DFT results

1. Ir7Fe in I4/mmm, ruthenium dopant on an iron site (RuFe), 1 in every 4 substituted: r²SCAN electronic density of states near the Fermi level (within about 0.4 eV) 0.817 states/eV per atom, DOS spin polarization near EF 1.13 %, highest spin moment of any atom 3.330 μB
2. PdZrTe4 in P-3m1, neutral tellurium self-interstitial (Te_i), 24-atom supercell: r2SCAN+rVV10 electronic density of states near the Fermi level (within about 0.4 eV) 0.451 states/eV per atom
3. ordered In0.5Ga0.5P0.25Sb0.75 in R-3m, neutral gallium-on-antimony antisite defect (GaSb) (next to 6 Ga), 32-atom supercell: DFT-LDA electronic density of states near the Fermi level (within about 0.4 eV) 0.469 states/eV per atom
4. AlCuLaSi2 in I-4m2: HSE electronic density of states near the Fermi level (within about 0.4 eV) 0.333 states/eV per atom
5. Al3MoNb2N6 in P3m1: OFR2 electronic density of states near the Fermi level (within about 0.4 eV) 0.487 states/eV per atom
6. Sn3Pd2PtY3 in P31m: GGA-PBEsol electronic density of states near the Fermi level (within about 0.4 eV) 0.379 states/eV per atom
7. Ga9La3Mg2 in C2/m, neutral magnesium-on-gallium antisite defect (MgGa) (3-fold site), 28-atom supercell: HISS electronic density of states near the Fermi level (within about 0.4 eV) 0.300 states/eV per atom
8. B2 RuV in Pm-3m, lutetium dopant on a vanadium site (Lu_V), 12.5% Lu substitution: DFT-LDA electronic density of states near the Fermi level (within about 0.4 eV) 1.349 states/eV per atom
9. Y2SiSe in P4/mmm: r²SCAN electronic density of states near the Fermi level (within about 0.4 eV) 0.217 states/eV per atom
10. ZnAgPd2 in P4/mmm: r2SCAN+SOC electronic density of states near the Fermi level (within about 0.4 eV) 0.239 states/eV per atom
11. Ba2Rh in P-3m1, neutral C interstitial, 36-atom cell: r2SCAN+SOC electronic density of states near the Fermi level (within about 0.4 eV) 0.584 states/eV per atom
12. Pb8Bi4I3Br in R-3m: SOGGA11 electronic density of states near the Fermi level (within about 0.4 eV) 0.075 states/eV per atom
13. PdMg5 in P4/mmm: rMS-RPBEl electronic density of states near the Fermi level (within about 0.4 eV) 0.362 states/eV per atom
14. BiMoTi2 in P4/mmm, neutral missing bismuth atom (VBi), 32-atom supercell: GGA-PBEsol electronic density of states near the Fermi level (within about 0.4 eV) 0.734 states/eV per atom
15. Ga6V6Hf in Immm, neutral missing vanadium atom (Va_V) (site 1 of 2), 26-atom supercell: r2SCAN+D3(BJ)-ATM electronic density of states near the Fermi level (within about 0.4 eV) 0.797 states/eV per atom
16. Cr4VTe8 in P-3m1: N12 electronic density of states near the Fermi level (within about 0.4 eV) 0.643 states/eV per atom, DOS spin polarization near EF 52.73 %, highest spin moment of any atom 2.762 μB
17. Ga2Ir in P-62m, tin dopant on a gallium site (SnGa) (12-fold site), 1 in every 18 substituted: optB86b-vdW electronic density of states near the Fermi level (within about 0.4 eV) 0.315 states/eV per atom
18. Au23AgNb8 in I4mm: MS-B86bl electronic density of states near the Fermi level (within about 0.4 eV) 0.538 states/eV per atom
19. V3TiC2Ge2 in P3m1, neutral germanium-on-vanadium antisite defect (Ge_V) (site 2 of 3), 32-atom supercell: HSE electronic density of states near the Fermi level (within about 0.4 eV) 0.439 states/eV per atom
20. WRh3 in P63/mmc, Re substituting for W, 25% Re: HSE electronic density of states near the Fermi level (within about 0.4 eV) 0.588 states/eV per atom
21. NaSrTa2O6 in Cmmm, neutral O vacancy (site 1 of 3), 30-atom cell: GGA-PBEsol electronic density of states near the Fermi level (within about 0.4 eV) 0.202 states/eV per atom
22. ZnCoZr in P31m, ruthenium dopant on a cobalt site (RuCo) (9-fold site), 1 in every 9 substituted: r²SCAN electronic density of states near the Fermi level (within about 0.4 eV) 0.819 states/eV per atom
23. ordered HfZr0.5Ti0.5N in Amm2: BEEF-vdW electronic density of states near the Fermi level (within about 0.4 eV) 0.481 states/eV per atom
24. ordered YTa0.5Nb0.5Si in P-4m2, neutral missing yttrium atom (VY), 24-atom supercell: HSE electronic density of states near the Fermi level (within about 0.4 eV) 0.464 states/eV per atom